PET-OMat-S (machine-learned potential) gives SnGe₂C₄Si (I-4) an energy of mixing from SnGe6Si and SnC6Si in the I-4 structure of -154.0 meV/atom.